{"compound": "half-Heusler lithium zinc antimonide", "method": "HSE06, on r2SCAN+rVV10's cells", "change in the HSE06 band gap for 1% of stretch in the plane [meV]": -34}
{"compound": "half-Heusler LiBeAs", "method": "HSE06, on r2SCAN+rVV10's cells", "change in the HSE06 band gap for 1% of stretch in the plane [meV]": -110}